formula  symmetry  case  method  remark  result
Re  P6_3/mmc, No. 194  freestanding (10-10) thin film (t = 0.48 nm), conduction along [0001] at 300 K, 4 layers of atoms, each face ending in Re and cut 0.80 Å above the layer beneath  RPBE on rescaled r2SCAN geometries  not checked against measurements  ballistic conductance per width (Fermi level shifted by -0.2 eV) 8.17 G₀/nm; ballistic conductance per width (Fermi level shifted by -0.1 eV) 7.38 G₀/nm; ballistic conductance per width (Fermi level shifted by +0.1 eV) 7.23 G₀/nm; ballistic conductance per width (Fermi level shifted by +0.2 eV) 8.01 G₀/nm
In-Ga-O in the amorphous phase (In:Ga at. ratio 3:1)  -  O atom (bonded to 2 In and 1 Ga; 2.59 Å from the defect) at an O vacancy holding one H (charge +1; as H on metal; the missing O was bonded to 3 In and 1 Ga; nearest metals In at 2.0 Å, In at 2.4 Å, Ga at 2.5 Å, In at 2.6 Å and In at 2.8 Å)  DFT (r2SCAN)  not checked against measurements; a learned potential made the glass; includes a lasting rearrangement of the glass; without the cell's charged background, about 0.2 eV higher per unit of positive charge; with the core hole its sign may differ  initial-state O 1s binding-energy shift (relative to its element's mean in the defect-free film) 0.26 eV; initial-state O 1s binding-energy shift (relative to the same atom without the defect) 0.56 eV
Mo  Im-3m, No. 229  Br randomly substituted for Mo, 6.0 for every 100 atomic sites of the perfect crystal  DFT (PBEsol)  -  density of states at the Fermi level 0.64 states/(eV atom)
clean GaAs(111)A-(2×2) surface  -  neutral Cd atom on Ga's site, surface cell area 1.66 nm²  r2SCAN+rVV10  this method missed its lab check  segregation energy from the fifth atomic layer to the top atomic layer (negative if favourable) -0.55 eV; segregation energy from the fifth atomic layer to the third atomic layer (negative if favourable) -0.29 eV
Si0.5Ge0.5(100), with OH on each dimer's Si and H on its Ge, on alternate sides of the row  -  band of the rock of CH3 bonded to Si (the highest in wavenumber of 3 such; 3 modes per cell) at the reacting site after the step O-H* + SiMe3(NMe2) → O-SiMe3* + HNMe2, 1.2 nm² supercell  DFT (PBEsol)  one random arrangement of the alloy; the product may have lower forms  harmonic wavenumber (intensity-weighted mean) 837 cm-1
gas-phase protolysis Ti(NH2)2CpCl + NH3 → Ti(NH2)3Cp + HCl  -  -  ωB97M-V//ωB97X-D3(BJ)  -  Eckart tunneling factor at the highest transition state (100 °C) 1; Eckart tunneling factor at the highest transition state (200 °C) 1; Eckart tunneling factor at the highest transition state (300 °C) 1; Eckart tunneling factor at the highest transition state (400 °C) 1
Mn substituting for Al at the Σ5 (210)[001] symmetric tilt grain boundary in CsCl-type NiAl  -  most stable site, one solute atom per 0.73 nm²  DFT (r2SCAN)  -  shortest Mn-Ni distance from the solute 2.49 Å; shortest Mn-Al distance from the solute 2.85 Å; Bader charge of the Mn solute 0.57 e; Hirshfeld magnetic moment of the Mn solute 3.74 μB; Voronoi volume of the Mn solute 14.0 Å³
Si-terminated HfSi(210) slab with SiH3OCH3 adsorbed (bulk axes b < c < a)  -  -  detailed balance with unit sticking on r2SCAN+rVV10//rev-vdW-DF2  the same calculation in rev-vdW-DF2 missed its lab check on binding energies  log10 of the desorption rate constant in s⁻¹ (200 °C) -0.9; log10 of the desorption rate constant in s⁻¹ (300 °C) 2.3; log10 of the desorption rate constant in s⁻¹ (400 °C) 4.5
N2 adsorption on OH- and H-covered Ge(100)-2×1, one OH and one H per dimer, all OH on the same side of the row  -  non-dissociative adsorption, θ = 0.78 nm⁻²  ωB97M-V//r2SCAN+rVV10  not checked against measurements  adsorption energy (negative if bound) -0.14 eV
SiHCl3* → SiHCl2* + Cl* on O-precovered, Si-terminated tetragonal MoSi2(112) (12.1 O/nm²)  -  1.24 nm² surface supercell  rev-vdW-DF2  this method missed its lab check on clean surfaces' barriers; the layer has a lower arrangement that the search missed; the surface itself rearranges; may include a further rebuilding of the surface; the barrier may be too low, as DFT didn't follow the whole path; it binds differently on the clean surface  energy of the transition state less that on the clean surface, both relative to the gas 0.60 eV
excess chlorine atom in a-Ta4N  -  averaged over supercells, no ZPE correction  PBEsol on rescaled r2SCAN geometries  not checked against measurements; a most stable site has a host atom moved to another place, and a lower one may have been missed; for H in metallic glasses such barriers are mostly above the measured ones; a learned potential made the glass  activation energy of diffusion 2.70 eV
two-layer H-WTe2 slab in parallel orientation shearing from AbA-BcB to AbA-CaC stacking order  -  stacking listed bottom to top, anions in uppercase  rev-vdW-DF2  not checked against measurements  lattice constant (fixed at the lone layer's) 3.531 Å; change in the electrostatic potential step (vacuum above minus below) 112.6 mV; switchable 2D polarization (half the magnitude of the change in the vertical dipole per area) 0.499 pC/m; 2D elastic constant C11 of one layer 94.0 N/m; 2D elastic constant C12 of one layer 15.5 N/m